Mg$_{2}$Ga$_{3}$CrS$_{8}$ [R$\bar{3}$m, No. 166]
functional: DFT-r2SCAN
Mg–S nearest-neighbor distance: 2.42 Å
Cr–S nearest-neighbor distance: 2.43 Å
Ga–S nearest-neighbor distance: 2.46 Å

CuAl2-type iron digermanide
functional: DFT-r2SCAN
volume: 14.3 A^3/atom

triclinic RhTiF6 [P-1]
functional: r²SCAN+U
magnetization M: 0.00 μ_B/atom

Ag$_{3}$BiF$_{6}$ [P2$_{1}$/c, No. 14]
functional: DFT-HSE06
computed bandgap: 3.93 eV

ordered ScMg$_{0.5}$Zn$_{0.5}$Ga [P$\bar{6}$m2, No. 187]
functional: DFT-r2SCAN
interband ε$_{2}$ at 3 eV: 14
interband ε$_{2}$ at 5 eV: 9.6

Ag$_{3}$TeS$_{3}$Br [R3m, No. 160]
functional: r²SCAN+rVV10
effective hole mass parallel to the ab plane: 2.6 m₀
c-axis hole effective mass: 1.1 m₀

MnPdCu$_{6}$ [P$\bar{6}$m2, No. 187]
functional: DFT-r2SCAN
450 nm reflectance: 58 %
550 nm reflectance: 61 %
633 nm reflectance: 60 %
650 nm reflectance: 60 %

NaPaTe$_{2}$ [R$\bar{3}$m, No. 166]
functional: r²SCAN+rVV10
magnetization M: 0.00 μ_B/atom